DFT results

trigonal FePd2 (#164) by r2SCAN meta-GGA → bulk elastic modulus 176 GPa
Hf4AgHg2N2 (P2/m) by r2SCAN meta-GGA → bulk elastic modulus 144 GPa
LiMgAlNb6O11 (P21/m) by r2SCAN meta-GGA → volumetric mass density 5.69 g/cc, atomization energy per atom 6.47 eV/atom
CaPd4Al (Cmmm) by r2SCAN meta-GGA → magnetic moment 0.00 μB/atom
monoclinic CsAsS2 (#12) by r2SCAN+rVV10 → E_form -0.79 eV/atom
orthorhombic LaPt4Ga (#65) by r2SCAN meta-GGA → magnetic moment 0.00 μB/atom
tetragonal Hg3ZnTe4 (#121) by HSE06 hybrid DFT → theoretical smallest direct gap 0.47 eV, theoretical band gap with SOC 0.17 eV
orthorhombic NiRu (#59) by r2SCAN meta-GGA → bulk elastic modulus 263 GPa
monoclinic RhGeRuTe3 (#4) by r2SCAN+rVV10 → E_form -0.30 eV/atom
hexagonal Ca2Mo3O8 (#186) by HSE06 hybrid DFT → E_form -2.33 eV/atom
Cu15Al15TeS29 (Pm), no spin by r2SCAN meta-GGA → volumetric mass density 3.60 g/cc, atomization energy per atom 4.27 eV/atom
Y2OsRh (Fm-3m), (211) surface by r2SCAN meta-GGA → vacuum work function 3.24 eV
rhombohedral Sr3Zn2As2S2 (#166) by r2SCAN+rVV10 → magnetic moment 0.00 μB/atom
Ni22Ge7S4 (Cm) by r2SCAN+rVV10 (remark: the magnetic order is undecided) → maximum local magnetic moment 0.25 μ_B, μ_0M 0.02 T, magnitude of the spin polarisation of the Fermi-level density of states 7 %, min(E_non-FM) − E_FM 0.0 meV per magnetic atom
ZnMn3Al8O16 (P-4m2) by r2SCAN+U → volumetric mass density 4.26 g/cc, energy relative to the most stable decomposition products 2 meV per atom
rhombohedral Ti6Pt7Ge7 (#146), He_i defect by r2SCAN meta-GGA → He binding energy (one added atom) -0.63 eV, effective volume of one added helium atom 2.0 Å³, net cell magnetic moment change ΔM for one added He atom 0.00 μ_B
Zr3HgC2Sb2 (R-3m) by r2SCAN meta-GGA → bulk elastic modulus 53 GPa
triclinic CdZnSn2O6 (#2) by HSEsol → theoretical smallest direct gap 3.20 eV, theoretical band gap with SOC 3.11 eV, volumetric mass density 6.93 g/cc, energy relative to the most stable decomposition products 28 meV per atom
tetragonal CsAl5Sb4Te2 (#119) by r2SCAN+rVV10 → volumetric mass density 4.42 g/cc, energy relative to the most stable decomposition products 21 meV per atom, atomization energy per atom 3.43 eV/atom
orthorhombic Ni4CuGa3 (#65) by r2SCAN meta-GGA → bulk elastic modulus 180 GPa
trigonal CuNi16IrO18 (#149) by r2SCAN+U → V/N 9.3 A^3/atom
trigonal CsLiZn12Al2 (#164) by r2SCAN+rVV10 → V/N 17.4 A^3/atom
tetragonal germanium(IV) sulfide (#82), P_S defect by the study of a defect (r2SCAN+rVV10, against HSE06's band edges, with one trapped carrier's self-interaction removed) → defect formation energy (DFE) with E_F at the center of the band gap, under defect-favoring growth conditions 1.07 eV
hexagonal InTaN2 (#194), elements: metals by r2SCAN meta-GGA → minimum anti-site pair energy 2.72 eV
tetragonal NaCaHO (#129) by r2SCAN+rVV10 → shear modulus G 46 GPa, Young's modulus 108 GPa
NaAuIn3Pb (Cmcm) by r2SCAN meta-GGA → shear modulus G 14 GPa, Young's modulus 38 GPa
(01-15)-oriented rhombohedral CoNi surface (#166) by r2SCAN meta-GGA → surface energy σ 2.28 J/m^2
hexagonal UCo3Be2 (#191) by r2SCAN meta-GGA → shear modulus G 96 GPa, Young's modulus 236 GPa
monoclinic Pt2GeSi (#4) by r2SCAN meta-GGA → E_form -0.41 eV/atom
rhombohedral potassium bismuthate (#167) by r2SCAN meta-GGA → V/N 17.1 A^3/atom
tetragonal RbZr2OTe2 (#123) by r2SCAN+rVV10 → γ (most stable face and termination) 0.34 J/m^2, work function of the most stable termination of the lowest-energy surface 1.13 eV
(10-17)-oriented rhombohedral Mg6Zn7InTe7Se7 surface (#146) by r2SCAN meta-GGA → surface energy σ 0.47 J/m^2